[ωB97X-D3(BJ)] gaseous ReI3⁻, sextet, anion of: rhenium triiodide: zero-point energy = 0.038 eV
[rev-vdW-DF2] CH3I* on the Si-terminated RhSi(011) surface (MnP structure type, axes b < a < c) (remark: this method missed its lab check): binding energy to the surface (negative if bound) = -0.68 eV, ΔE_f (vs. CH4(g), HI(g), H2(g)) = -0.02 eV
[r2SCAN+rVV10] AlN(10-10) with 1 ML NH2 atop surface Al and 1 ML H atop surface N (one per site), band of the antisymmetric N-H stretch of weakly hydrogen-bonded NH2 bonded to Al (6 modes per cell), 0.9 nm² supercell (remark: rough for a hydrogen-bonded group): anharmonic wavenumber estimated from a Morse potential = 3393 cm-1
[r2SCAN+rVV10] H-covered Si0.5Ge0.5(001)-2×1, strained to the lattice of Si (−2.0%), reaction H(g) + H* → H2(g) (abstraction by a radical) at a surface Si atom, 2.36 nm² cell (remark: this method missed its lab check on barriers; no saddle was found; one random arrangement of the alloy): E_a from the start of the path = 0.00 eV
[HSE06 on r2SCAN geometries] amorphous In-Ga-Zn-O (In:Ga:Zn = 1:1:4), O atom (bonded to 1 In, 1 Ga and 2 Zn; 2.81 Å from the defect) at an O vacancy holding one H (charge +1; as H on metal; the missing O was bonded to 1 In and 2 Zn; nearest metals Zn at 1.8 Å, In at 2.0 Å, Zn at 3.0 Å, Zn at 3.1 Å and Ga at 3.1 Å) (remark: such values missed their lab check; a learned potential made the glass): C_Q(¹⁷O) = 3.00 MHz
[RPBE on rescaled rev-vdW-DF2 geometries] substitutional Ni at a top-layer Si site of the Si-terminated C54-TiSi2(111) surface, unit cell with a < b < c (remark: the same calculation in rev-vdW-DF2 missed its lab check on pure metals; the clean surface is partly reconstructed): energy of substituting an atom from ferromagnetic solid nickel for silicon, with the removed atom going to solid silicon = 0.73 eV, seg. energy (ref. like site at depth 4.4 Å, negative favors this site) = 0.13 eV
[r2SCAN + Boltzmann transport with a constant mean free path] C14 WBe2 in P63/mmc, r2SCAN structure (remark: this method missed its lab check; the mean Hall coefficient's sign depends on the scattering that is assumed): weak-field ordinary Hall coefficient at 295 K with the magnetic field along the a axis = 3.58 ×10⁻¹⁰ m³/C, ordinary weak-field Hall coefficient at 295 K with the field along the c axis (negative for electron-like carriers) = 5.03 ×10⁻¹⁰ m³/C, direction-averaged initial slope dρ_H/dB of the ordinary Hall resistivity at 295 K (negative if electron-like) = 4.07 ×10⁻¹⁰ m³/C
[HSE06-D3(BJ)//r2SCAN+rVV10 with a ωB97M-V cluster correction] Si(001)-(2×1)-H surface with SB steps (unrebonded), reaction SiH3(g) + H* → SiH4(g) (abstraction by a radical) at a surface Si atom at a step's edge, surface cell area 4.73 nm² (remark: not checked against measurements; the surface has already gained unpaired spins): reactant adsorption energy (negative if bound) = -0.37 eV
[HSE06 on r2SCAN geometries] a-InGaZnO4, H atom (of a hydroxyl; nearest O at 0.974 and 2.27 Å; its O has In at 2.23 Å (which has 5 O), In at 2.28 Å (6 O), In at 2.52 Å (6 O)) at interstitial H (charge +1; as a hydroxyl; nearest metals In at 2.4 Å, In at 2.6 Å, Ga at 2.9 Å, In at 3.0 Å and Ga at 3.1 Å) (remark: such values missed their lab check, which had only other elements; a learned potential made the glass): ²H NMR quadrupolar coupling parameter C_Q = 0.279 MHz, EFG asymmetry parameter η = 0.08
[r2SCAN+rVV10//rev-vdW-DF2] adlayer of RhCp on Rh(111), 1.57 nm² surface supercell (remark: not checked against measurements; the slab's lower magnetic state isn't used): mean formation energy per adsorbate at 5.7 per nm², against Rh(s), CH4(g) and H2(g) = 6.58 eV
[rev-vdW-DF2] CH3CH2CH2CH2* → CH3CH2CH2CH* + H* step on ruthenium/silicon-terminated CsCl-type RuSi(110): TS C···H distance (bond cleavage) = 1.62 Å, ν‡ (magnitude of the imaginary frequency, fixed slab) = 766 cm-1, net atomic Bader charges summed over the adsorbate in the transition state = -0.81 e, change in forward activation energy on including zero-point energy = -0.12 eV
[harmonic transition-state theory on optB88-vdW//rev-vdW-DF2] reaction Ru(PhEt)(chd)* → Ru(chd)* + PhEt* on Ru(0001) precovered with 10.1 H per nm², 1.59 nm² cell, PhEt: ethylbenzene, chd: 1,3-cyclohexadiene (remark: the same calculation in rev-vdW-DF2 missed its lab check on clean surfaces' barriers; the search may have missed a lower arrangement of the layer; the path may rise further; only an estimate, as no saddle converged; may be too fast, as any rise to the separated fragments isn't counted): log₁₀ of the forward rate constant k_f (s⁻¹) at 200 °C = -0.4, log₁₀ of the forward rate constant k_f (s⁻¹) at 300 °C = 1.8, log₁₀ of the forward rate constant k_f (s⁻¹) at 400 °C = 3.4
[DFT (r2SCAN)] a-Ga2O3:H_i, total charge -1, r(Ga–H) = 1.57 Å, r(H···O) = 2.27 Å to the nearest O (remark: a learned potential made the glass; this method's wavenumbers just missed their lab check): highest harmonic vibrational frequency of H = 1886 cm-1, Bader charge on H = -0.43 e
[PBEsol ΔSCF on r2SCAN+rVV10 geometries] pristine RuAl (110) facet, C atom (bonded to 3 H and Al) of intact adsorbed AlMeCl2, 1.00 nm⁻² coverage (remark: its lab check passed, but had no case like this; at best metastable, as a reacted form is lower): C 1s core-electron binding energy (CEBE) from E_F on a scale anchored to one measured line = 283.06 eV
[ωB97M-V//ωB97X-D3(BJ)] gaseous CoCp(PH3), name: (cyclopentadienyl)(phosphine)cobalt: spin multiplicity of the ground state = 3
[HSE06 ΔSCF on r2SCAN+rVV10 geometries] hydroxylated hexagonal La2O3(0001), with 10.0 OH per nm², surface O atom (bonded to 3 La, and to Hf of the adsorbate; 0.9 Å below the adsorbate-free surface's top heavy atom) beside the adsorbed product of the step O-H* + HfCl4 → O-HfCl3* + HCl, coverage 0.83 per nm² (remark: its lab check passed, but had no case like this; one of several forms of this termination; the surface is metastable, as it has a lower form; the product may have lower forms; a little less sure, as it converged slowly): O 1s BE (vs. E_vac of the adsorbate-free surface, one-point calibration to experiment) = 533.08 eV